Simulation summary

According to HSE06@PBE, triclinic PbC₂O₄ in No. 2 has a theoretical smallest direct gap of 4.120 eV.